Calculations on ordered BaPbHf<sub>0.5</sub>Zr<sub>1.5</sub>O<sub>6</sub> (P-4m2, no. 115) with r²SCAN (remark: doubtful: the cell and its end members may not have kept one structure) yield an energy of mixing from BaPbHf2O6 and BaPbZr2O6 in the Fm-3m structure of 0.011 meV/atom.